Q: What does PBEsol ΔSCF on r²SCAN+rVV10 geometries give for a Cl atom (in Cl3Si; bonded to Si; one of 3 alike) of reacted SiCl4 (split into Cl3Si (on Si) and Cl (on Si)) on clean Si(111)-(2×2) adatom–rest-atom surface (coverage 0.65 per nm²) (remark: not checked against measurements; the real surface's full reconstruction is left out; other products may be lower)?
A: The Cl 2p3/2 core-level shift (CLS) from the line of Cl bound to Si in gas-phase SiCl₄ is -2.13 eV.

Q: What does r²SCAN+rVV10 give for a top Ga atom (originally bonded to 3 N and 3 F) carrying 1 OCH3 (the surface has 1 F fewer) on (0001) surface of GaN with an F : top-Ga ratio of 3 : 4 (1.40 nm² cell) (remark: the polar slab has an unscreened field)?
A: The Bader charge of the Ga atom is 1.89 e, the net Bader charge of all ligands is -0.60 e, the outward shift of the Ga atom is 0.00 angstrom, the minimum bond length of the Ga atom to the surface is 1.98 angstrom and the number of surface bonds retained by the Ga atom is 5.